According to PBE, the (11$\bar{2}$0) facet of HfZrVN$_3$ (space group P3m1) (4.7 Å thick layer) (remark: doubtful) has a work function of 3.5 eV.
At the PBE+D4 level, phosphorus at the sulfur position (PS) (site 1 of 4) in CdZn$_2$S$_2$Te (space group P3m1) (site fraction 1/12) (remark: doubtful: it includes the strain energy of another functional's geometry) shows a substitution energy of 1.6 eV.
According to HSE06+D3(BJ), an ultrathin sheet of tetradymite-type Sb$_2$SeTe$_2$ (space group R$\bar{3}$m) (1-layer-thick film) has an ionization energy of 5.1 eV.
At the PET-OMat-S (machine-learned potential) level, In$_4$GaSb$_2$As$_3$ (space group Cm) shows a volume of 31 Å³/atom.
According to PBE+D3(BJ), WTiMoS6 (space group Cm) has a formation energy of -1.0 eV/atom.
At the PBEsol+D3(BJ) level, a sheet of In2SeS (space group P-3m1) (3 layers) shows a theoretical band gap of 0.9 eV.
At the LDA level, the (100) facet of YSc$_2$InN$_4$ (space group I$\bar{4}$m2) (6.9 Å thick layer) shows an ionization energy of 3.8 eV.
According to PET-OMAD-S (machine-learned potential), substitutional mercury (HgIn) in face-centered cubic indium (site fraction 1/27) has a substitution energy of 0.0 eV.
At the PET-MAD-S 1.6 (machine-learned potential) level, InGaAlN$_3$ (space group Cm) (remark: without LO-TO splitting) shows a highest zone-center phonon frequency of 726 cm-1.
At the r2SCAN level, beta-vanadium(V) oxide (space group P2$_1$/m) shows a hole mass (harmonic mean over directions) of 2.799 m_e.
According to PBE+D3(BJ), the (010) facet of MgCdZn$_2$O$_4$ (space group Amm2) (12.0 Å thick layer) (remark: doubtful: it includes the strain energy of another functional's geometry) has a surface energy of 2.6 J/m2.
At the r2SCAN level, W-site Mo in WTi3CN (space group Imm2) (dopant: Mo, 12.5%) shows a density of states within about 0.4 eV of the Fermi level of 0.465 states/eV per atom.
According to MACE-MPA-0 (machine-learned potential), ZrTaC2 (space group P4/mmm) has a formation energy of -0.8 eV/atom.
At the PBE level, the (10-10) surface of La3ScIn2 (space group P-3m1) (4.8 Å film) shows a work function of 3.0 eV.
At the PBE+D3(BJ) level, an ultrathin sheet of Hf$_2$TiS$_6$ (space group C2/m) (thickness of 2 layers) shows an electron affinity of 5.6 eV.
At the r2SCAN level, the (110) surface of IrCo2Ni (space group Pmmm) (4.2 Å film) (remark: not the ground state) shows a net magnetic moment of 1.5 μB/atom.